Calculated properties

We ran HSE06 + Boltzmann transport with a constant mean free path on Mg3Pt (space group P63cm) (r2SCAN structure) (remark: the same calculation in r2SCAN missed its lab check; may not be converged) and found that its apparent Hall density at T = 295 K based on the magnitude of the average RH is 12.9 ×10²² cm⁻³ and its μH/λ at 295 K (mean free path λ in nm) is 0.350 cm2/V·s.
When Li2Sn5 (space group P4/mbm, tetragonal) (r2SCAN lattice parameters and atomic positions) is calculated with r2SCAN + SOC + Boltzmann transport with a constant mean free path (remark: the same calculation in r2SCAN missed its lab check), the apparent Hall density at T = 295 K based on the magnitude of the average RH is 16.4 ×10²² cm⁻³ and the μH/λ at 295 K (mean free path λ in nm) is 0.340 cm2/V·s.